First-principles data

According to PET-MAD-S 1.6 (machine-learned potential), Ti₃CN₂ (P-3m1, #164) has an elastic constant C44 of 189.2 GPa.
According to SCAN, an ultrathin sheet of CdTeMoO₆ (P-42₁m, #113) (1-layer) has an electron effective mass of 1.05 electron masses.